{"formula": "Al1 La1 Zn3", "sg": "I4mm, no. 107", "case": "(100) facet, film thickness 8.6 Å", "xc": "vdW-DF-cx", "work function [eV]": 2.97}